Computed values

orthorhombic CuHf₂Ge₄ [Cmcm], (150) surface | r²SCAN+rVV10 | vacuum work function 4.64 eV
tetragonal PdHf₂ [I4/mcm], (312) surface | DFT-r2SCAN | vacuum work function 3.95 eV
monoclinic Pd₇Mn₃ [C2/m], (310) surface | DFT-r2SCAN | vacuum work function 4.45 eV
MnP-type WP [Pnma], (210) surface | DFT-r2SCAN | vacuum work function 4.52 eV
tetragonal PdSe [P4₂/m], (110) surface | DFT-r2SCAN | vacuum work function 5.47 eV
orthorhombic Ag₃Sb [Pmmn], (001) surface | DFT-r2SCAN | vacuum work function 4.50 eV
tetragonal GaZn₂Hf [P4/mmm], (111) surface | r²SCAN+rVV10 | vacuum work function 4.37 eV
Pt5HgP [P4/mmm], (112) surface | DFT-r2SCAN | vacuum work function 5.25 eV